Calculations on Ta5Rh (space group P4/mmm) (+1% biaxial strain in the (001) plane) with PBEsol yield a calculated band gap of 0.0 eV.

With HSE06, we obtain for Fr2AgCl5 (space group P4/mmm) (remark: doubtful: it relaxed to a cell whose proportions differ from the given one's by over 8%) a calculated band gap of 0.7 eV.

Calculations on Mg2ZnO3 (space group Immm) (at 4 GPa) with DD-RSH-CAM yield a calculated band gap of 6.6 eV.

With N12, we obtain for ordered Ga0.5Al0.5N (space group R3m) (at 2 GPa) a calculated band gap of 3.1 eV.